crystal	system	theory	remark	result
Si–N bond cleavage in the silicon nitride cluster model Si(NHSiH3)F2-NHSiH3 by HF with HCl in aqueous solution	3 further explicit waters, etchant at 1 mol/L, its parts already together, associative path	LC-ωPBE-D3(BJ)/SMD//B3LYP-D4	this method missed its lab check; the change with temperature is unreliable; ωB97M-V's Si-N barriers are far below those from measured etch rates	base-10 logarithm of the per-bond Eyring rate in s⁻¹ at 80 °C and a pre-associated etchant concentration of 1 mol L⁻¹ 4.0
the aqueous cleavage of the Ge-O bond of Ge(GeH3)3-OGeH3 (a cluster model of germanium's native oxide) by HF2⁻	3 further explicit waters, etchant at 1 mol/L, associative path	PBE0-D3(BJ)/SMD//B3LYP-D4	this method missed its lab check; the change with temperature is unreliable	log10 of the Eyring rate constant per bond (s⁻¹) at 80 °C and 1 M etchant 0.8
breaking of the Ge-O bond in a cluster model of GeO2, Ge(OH)3-OGe(OH)3, on reaction with F⁻ in the aqueous phase	1 further explicit water, etchant at 1 mol/L, associative path	PBE0-D3(BJ)/SMD//B3LYP-D4	this method missed its lab check; the change with temperature is unreliable; with so few waters the barrier may be far off	log10 of the Eyring rate constant per bond (s⁻¹) at 80 °C and 1 M etchant 4.8
hydrolytic cleavage of the yttrium–oxygen bond of the Y2O3 model compound Y(OH)F(H2O)-OY(OH)2(H2O) by H2O in an aqueous medium	3 further explicit waters, in pure water, hydrolysis	PBE0-D3(BJ)/SMD//B3LYP-D4	this method missed its lab check; the change with temperature is unreliable; the metal has fewer neighbors than in many solids, so may react far more easily than its film; the metal may hold too few waters; ωB97M-V's barriers on metals are below measured ones; forms with a further bridge, which can be much lower, were left out	common logarithm of the transition-state theory (TST) rate per bond per second in pure water at 80 °C 7.7; common logarithm of the transition-state theory (TST) rate per bond per second in pure water at 160 °C 8.4
NH3-mediated hydrolytic cleavage of the Si–Si bond of the silicon model cluster SiF3-SiH3 in water	3 further explicit waters, etchant at 1 mol/L, associative path	DLPNO-CCSD(T)/CBS//B3LYP-D4 plus ωB97M-V/SMD solvation	this method missed its lab check; the change with temperature is unreliable	log10 of the Eyring rate constant per bond (s⁻¹) at 80 °C and 1 M etchant 1.8
the aqueous cleavage of the B-O bond of B(OH)2-OPO(OH)2 (a cluster model of borophosphosilicate glass) by H3PO4	3 further explicit waters, etchant at 1 mol/L, associative path	ωB97M-V/C-PCM//B3LYP-D4	this method missed its lab check; the change with temperature is unreliable; a lower path may exist	log10 of the Eyring rate constant per bond (s⁻¹) at 80 °C and 1 M etchant 8.8; log10 of the Eyring rate constant per bond (s⁻¹) at 160 °C and 1 M etchant 8.0
hydrolytic Si–H bond scission in Si(SiH3)2F–H promoted by the acid H3O⁺ in aqueous solution (silicon cluster model)	3 further explicit waters, etchant at 1 mol/L, associative path	DLPNO-CCSD(T)/CBS//B3LYP-D4 plus ωB97M-V/SMD solvation	this method missed its lab check; the change with temperature is unreliable; probably too high, as the hydronium must stay beside the bond	log10 of the Eyring rate constant per bond (s⁻¹) at 80 °C and 1 M etchant -6.4; log10 of the Eyring rate constant per bond (s⁻¹) at 160 °C and 1 M etchant -4.6
aqueous cleavage of the Si-O bond of Si((CH2)3NH2)(OH)2-OSiH3 (a cluster model of a low-k film or a silane's monolayer) by acid hydrolysis with H3O⁺	3 further explicit waters, etchant at 1 mol/L, associative path	ωB97M-V/C-PCM//B3LYP-D4	this method missed its lab check; the change with temperature is unreliable	log10 of the Eyring rate constant per bond (s⁻¹) at 80 °C and 1 M etchant -2.4; log10 of the Eyring rate constant per bond (s⁻¹) at 160 °C and 1 M etchant 0.2
Si-Cl bond cleavage in Si(SiH3)3-Cl (cluster model of halogen-etched Si) by aqueous OH⁻	1 further explicit water, etchant at 1 mol/L, direct path with no adduct	PBE0-D3(BJ)/SMD//B3LYP-D4	this method missed its lab check; the change with temperature is unreliable; rough, as its top isn't a saddle; with so few waters the barrier may be far off	log10 of the Eyring rate constant per bond (s⁻¹) at 80 °C and 1 M etchant 6.7
cleavage of the Si–Si bond in the Si cluster model Si(SiH3)(OH)2-SiH3 by HF in water	6 further explicit waters, etchant at 1 mol/L, associative path	r2SCAN-D4/SMD//B3LYP-D4	this method missed its lab check; the change with temperature is unreliable; rough, as its top isn't a saddle	log10 of the Eyring rate constant per bond (s⁻¹) at 80 °C and 1 M etchant 1.8
Si–N bond cleavage in Si(NH2)2(OH)-NH2 (a silicon nitride cluster model) by OH⁻ with N(CH3)4⁺ in aqueous solution	3 further explicit waters, etchant at 1 mol/L, its parts already together, associative path	PBE0-D3(BJ)/SMD//B3LYP-D4	this method missed its lab check; the change with temperature is unreliable; ωB97M-V's Si-N barriers are far below those from measured etch rates	base-10 logarithm of the per-bond Eyring rate in s⁻¹ at 80 °C and a pre-associated etchant concentration of 1 mol L⁻¹ 1.7
reaction of the silicon oxynitride model cluster Si(OH)3-OSi(NH2)3 with HF and H3O⁺ in water to break the Si–O bond	3 further explicit waters, etchant at 1 mol/L, its parts already together, associative path	PBE0-D3(BJ)/SMD//B3LYP-D4	this method missed its lab check; the change with temperature is unreliable	base-10 logarithm of the per-bond Eyring rate in s⁻¹ at 80 °C and a pre-associated etchant concentration of 1 mol L⁻¹ 6.6